[PET-OMat-S (machine-learned potential)] Fe3Pd in Cmmm, (010) surface, 6.3 Å film: surface energy = 1.85 J/m2
[DFT (LDA)] titanium monosilicide(010) slab in #65, thickness t = 10.3 Å (remark: doubtful: it includes the strain energy of another functional's geometry): surface energy = 1.54 J/m2
[DFT-PBE] Be in P63/mmc, (11-20) surface, 13.6 Å film: surface energy = 2.09 J/m2 [expt.: Be (hcp, P63/mmc): mean surface energy 1 J/m²]
[DFT-PBEsol] Ca3O4Sr(010) slab in #12, thickness t = 3.4 Å: surface energy = 1.13 J/m2
[DFT-PBEsol] Al3Ir(010) slab in #12, thickness t = 5.8 Å: surface energy = 1.66 J/m2
[SCAN] B6P in R-3m, (0001) surface, 7.9 Å film (remark: doubtful: it includes the strain energy of another functional's geometry): surface energy = 3.10 J/m2
[DFT-PBEsol] MnP-type platinum silicide(001) slab, thickness t = 11.8 Å: surface energy = 1.71 J/m2
[MACE-MPA-0 (machine-learned potential)] NiSi in Pmmn, (100) surface, 13.3 Å film (remark: doubtful): surface energy = 1.66 J/m2
[PET-OMAD-S (machine-learned potential)] half-Heusler lithium zinc phosphide(110) slab, thickness t = 10.2 Å: surface energy = 0.71 J/m2
[WC] C3Hf2Ti(010) slab in #71, thickness t = 9.0 Å (remark: doubtful: it includes the strain energy of another functional's geometry): surface energy = 1.96 J/m2
[optB88-vdW] scheelite-type BaWO4 in I41/a, (001) surface, 9.7 Å film (remark: doubtful: it includes the strain energy of another functional's geometry): surface energy = 0.64 J/m2
[DFT-PBE] Hg2Te3Zn(010) slab in #44, thickness t = 20.6 Å: surface energy = 0.11 J/m2
[PET-OMat-S (machine-learned potential)] AsIn3Sb2(100) slab in #44, thickness t = 9.2 Å: surface energy = 0.37 J/m2
[PET-OMAD-S (machine-learned potential)] CHf2N(110) slab in #123, thickness t = 4.5 Å: surface energy = 1.68 J/m2
[PET-OMat-S (machine-learned potential)] FeNi2(001) slab in #10, thickness t = 18.1 Å: surface energy = 2.20 J/m2
[DFT-PBEsol] CNbTi(11-20) slab in #156, thickness t = 4.6 Å: surface energy = 2.98 J/m2
[DFT-PBE] CGeSi4(11-20) slab in #156, thickness t = 7.3 Å (remark: doubtful: it includes the strain energy of another functional's geometry): surface energy = 1.12 J/m2
[PW91] aluminum arsenide(110) slab, thickness t = 6.1 Å: surface energy = 0.77 J/m2
[DFT-PBE] MoN2V(10-10) slab in #164, thickness t = 9.7 Å: surface energy = 2.00 J/m2
[r2SCAN+D4] MgAg2La in Fm-3m, (110) surface, 7.6 Å film (remark: doubtful: it includes the strain energy of another functional's geometry): surface energy = 0.91 J/m2
[PW91] indium nitride(11-20) slab, thickness t = 3.5 Å (remark: doubtful: it includes the strain energy of another functional's geometry): surface energy = 1.12 J/m2
[PET-MAD-S 1.6+D3(BJ) (machine-learned potential)] As2Ga3Sb(11-20) slab in #156, thickness t = 6.3 Å: surface energy = 0.77 J/m2
[DFT-PBEsol] MoTaW(100) slab in #107, thickness t = 9.5 Å: surface energy = 3.96 J/m2
[PET-OMAD-S (machine-learned potential)] theta-Al2Cu(101) slab, thickness t = 7.6 Å: surface energy = 1.23 J/m2
[SCAN] NaCl-type sodium bromide(110) slab, thickness t = 6.4 Å (remark: doubtful: it includes the strain energy of another functional's geometry): surface energy = 0.35 J/m2 [expt.: NaBr (Fm-3m): surface energy 0.178 J/m² ((001) face, extrapolated to 0 K, cleavage or contact angle)]
[DFT-PBEsol] NiSi2Ti(100) slab in #31, thickness t = 7.6 Å: surface energy = 1.63 J/m2
[PET-OMat-S (machine-learned potential)] monoclinic NiTi(010) slab, thickness t = 6.0 Å: surface energy = 2.09 J/m2
[PBE+D3(BJ)] aluminum phosphate(001) slab in #4, thickness t = 4.5 Å: surface energy = 0.61 J/m2
[MACE-MPA-0 (machine-learned potential)] O4VW(100) slab in #65, thickness t = 10.0 Å: surface energy = 1.29 J/m2
[DFT (LDA)] CN2Ta3(010) slab in #38, thickness t = 9.2 Å (remark: doubtful: it includes the strain energy of another functional's geometry): surface energy = 3.82 J/m2
[DFT-PBEsol] CSi3(11-20) slab in #156, thickness t = 5.1 Å: surface energy = 1.05 J/m2
[PET-OMat-S (machine-learned potential)] C2SiZr(10-10) slab in #186, thickness t = 11.4 Å: surface energy = 0.74 J/m2